CaAl2ZrO6 (P4/mmm) was studied in MACE-MPA-0 (machine-learned potential), where its G_VRH equals 128.6 GPa, its aggregate Young's modulus Y (VRH) equals 314.5 GPa, its C11 equals 344.4 GPa, its C12 equals 117.4 GPa, its C13 equals 104.6 GPa and its C33 equals 357.3 GPa.